Simulation summary

| Compound | System | Method | Remark | Result |
|---|---|---|---|---|
| a shorted capacitor of polar (Pca21) ZrO2 (001) between Mo(110) electrodes | 8 cation planes thick, bcc Mo strained to fit the film, abrupt single-domain model, polarization counted from cubic fluorite, with 1/2 F added for each outermost cation at its top interface, polarized away from the top interface | TASK on r2SCAN+rVV10 geometries | the same calculation in HSE06 missed its lab check | electron barrier height for polarization directed away from the interface 1.74 eV; φBn at the interface where P points from the film into the electrode 1.70 eV; φBp at the interface where P points from the electrode into the film 3.39 eV; hole barrier height for polarization directed toward the interface 3.42 eV |
| C-type Y₂O₃ | F–Hf complex (F_O–Hf_Y), charge -2, spin 1, on the Y site with 6 O at a mean 2.28 Å, about C1 symmetry, nucleus: O with 4 Y at 2.21 to 2.32 Å, 2.23 Å from the atom with the most spin | r2SCAN on HSE06 geometries | in a test radical the isotropic part was over 25% off the all-electron value | isotropic ¹⁷O hyperfine constant A_iso -9.38 MHz; ¹⁷O anisotropic HFCC A_aniso (A∥ = A_iso + 2A_aniso) -2.06 MHz |
| bimolecular gas-phase exchange CoCl₂ + Si₂H₆ → CoHCl + SiH₃SiH₂Cl | - | ωB97M-V//ωB97X-D3(BJ) | - | Eckart κ(T) for the highest transition state at T = 100 °C 1; Eckart κ(T) for the highest transition state at T = 200 °C 1; Eckart κ(T) for the highest transition state at T = 300 °C 1; Eckart κ(T) for the highest transition state at T = 400 °C 1 |
| reaction Hf(CH3O)(MeCp)2(NH3)* → Hf(CH3O)(MeCp)2(NH2)* + H* on Hf/N-terminated HfN(100) | - | harmonic transition-state theory on r2SCAN+rVV10//rev-vdW-DF2 | the same calculation in rev-vdW-DF2 missed its lab check on barriers | log10 of the forward rate constant in s⁻¹ at 200 °C 8.6; log10 of the forward rate constant in s⁻¹ at 300 °C 9.3; log10 of the forward rate constant in s⁻¹ at 400 °C 9.8; base-10 logarithm of the per-site reverse rate constant in s⁻¹ at 300 °C and unit coverages -8.5 |
| [Co(C₆H₆O₇)(H₂O)₃]⁺ in aqueous solution | octahedral, singlet, ligand bound by 1 alcohol OH and 2 carboxyl O, protonated at carboxyl O and coordinated alcohol O; ligand, in any protonation state: citrate | B3LYP-D4/C-PCM with no outer waters | a species may have a lower form | largest harmonic wavenumber 3777 1/cm |
| HfSiO₄ in the amorphous state | reaction Hf-O + CH3OH → Hf-OCH3 + H-O of one molecule with one Hf-O bond, one representative scissile bond (2.19 Å), attacked Hf centre bound to 7 O, leaving-group O bound to 1 Si and 2 Hf at 87° and 136° to the scissile bond | PBE0-D3(BJ) on r2SCAN+rVV10 geometries | the same calculation in r2SCAN+rVV10 missed its lab check on reaction energies; a learned potential made the glass; other bonds change too; the search is unsure in glasses with a metal; the attacked bond doesn't fully break | energy of reaction from the separated gas molecule and glass, negative when energetically favored 0.36 eV |
| wurtzite GaN | Cd–P complex (Cd_Ga–P_N), charge 0, spin 1/2, about Cs symmetry, nucleus: Cd with 3 N at 2.12 to 2.13 Å and 1 P at 2.42 Å, part of the defect, 2.42 Å from the atom with the most spin | HSE06 | the isotropic part lacks core polarization | A_iso(¹¹¹Cd) 300 MHz; axial part (A∥ − a_iso)/2 of the cadmium-111 hyperfine interaction -77.1 MHz |
| AlN(0001) with 75% F coverage relative to the top-layer Al sites | O atom (bonded to H and C, and to Al of the surface; donating an H bond to F) of intact adsorbed EtOH, surface coverage 1.00 nm⁻² | r2SCAN+rVV10 | the slab has an unscreened polarization field; a bond of the surface opens | d(O–H) 0.99 Å; d(O–C) 1.48 Å; interatomic distance of the O-Al bond (adsorbate to substrate) 1.84 Å; donated H-bond length (H···F) 1.66 Å; z − z(top heavy atom of the adsorbate-free surface) 0.1 Å |
| gaseous ClCO | name: chloroformyl radical | binary-encounter-Bethe (BEB) theory on G0W0 levels//ωB97X-D3(BJ) | not checked against measurements | electron-impact total ionization cross section (TICS) at 12 eV 0.0878 Å²; electron-impact total ionization cross section (TICS) at 15 eV 0.542 Å²; electron-impact total ionization cross section (TICS) at 20 eV 1.74 Å²; electron-impact total ionization cross section (TICS) at 30 eV 3.77 Å²; electron-impact total ionization cross section (TICS) at 50 eV 5.63 Å²; electron-impact total ionization cross section (TICS) at 70 eV 6.15 Å² |
| uncovered (110) face of tungsten | surface W atom (bonded to 10 W, and to Ti and I of the adsorbate; level with the adsorbate-free surface's top heavy atom; one of 4 alike) beside reacted TiI4 (split into I3Ti (on W) and I (on W)), surface coverage 0.88 nm⁻² | RPBE ΔSCF on r2SCAN+rVV10 geometries | its lab check passed, but had no case like this; other products may be lower | W 4f7/2 core-level binding energy relative to EF (calibrated against one experimental peak) 31.12 eV; W 4f7/2 binding energy shift relative to the substrate peak -0.27 eV |
| initially bare Mo(110), then modified (added S: 4.8 per nm²) | recoil ejection of Mo from the surface, kick along the outward normal to the Mo atom, which has 10 Mo-Mo and 1 Mo-S bonds to the surface and lies 1.83 Å below the highest atom, 0.84 nm² cell at 0 K | r²SCAN | - | average Mo-Mo bond length to the surface before the kick 2.88 Å; molybdenum–sulfur bond length to the surface before the kick 2.70 Å; pre-kick Bader charge of the kicked Mo 0.22 e; average QTAIM charge of the Mo atoms directly bonded to it before the impulse 0.16 e; average QTAIM charge of the S atoms directly bonded to it before the impulse -0.81 e |
| monoclinic Ga₂O₃ | S–vacancy complex (S_O–V_Ga), mean bond lengths 1.84 Å to the 4 O neighbours of the Ga site and 1.91 Å to the 3 Ga neighbours of the O site, net magnetization 1 μB at charge -2 and 0 μB at charge -3 | HSE06 | one charge is never the lowest (negative U); the host also self-traps holes; such energies were too low in their lab check | classical (Franck-Condon) emission energy for radiative hole capture at charge -3 1.96 eV; optical ionization energy (vertical) for hole detrapping from charge -2 3.96 eV |
| amorphous InGaZnO4 with 6.9 OH per nm² | band of the bend of OH bonded to Ga and Mo (one mode per cell) at the reacting site before the step O-H* + O-MoO2Cl* → (O)2MoO2* + HCl (earlier: MoO2Cl2 binds at O-H and loses Cl as HCl), 1.2 nm² cell | PBEsol | not checked against measurements; one small patch, and a learned potential made the glass; rough, from few k-points | infrared band strength per cell, summed over the two in-plane axes 200 km/mol |
| hexagonal wurtzite AlN with 2.08% anion-site As doping | unstrained Al₄₈N₄₇As supercell | HSE06 | not checked against measurements | a-axis length 3.123 Å; c-axis lattice parameter 4.998 Å |
| gaseous VF3 | name: vanadium trifluoride | binary-encounter-Bethe (BEB) theory on G0W0 levels//ωB97X-D3(BJ) | not checked against measurements | electron-impact total ionization cross section (TICS) at 12 eV 0.0508 Å²; electron-impact total ionization cross section (TICS) at 15 eV 0.183 Å²; electron-impact total ionization cross section (TICS) at 20 eV 1.30 Å²; electron-impact total ionization cross section (TICS) at 30 eV 3.35 Å²; electron-impact total ionization cross section (TICS) at 50 eV 5.49 Å²; electron-impact total ionization cross section (TICS) at 70 eV 6.46 Å² |
| TS4 for the aqueous cleavage of the Y-O bond in the YCl₂(H₂O)-OY(OH)₂(H₂O) cluster model of Y₂O₃ by H₃PO₄ | 3 further explicit waters, etchant at 1 mol/L, a path on which the metal first binds the new group; at this point: Y-O breaks | B3LYP-D4/C-PCM | - | Y–O distance to the leaving group 3.060 Å; magnitude of the unstable-mode frequency 113 1/cm |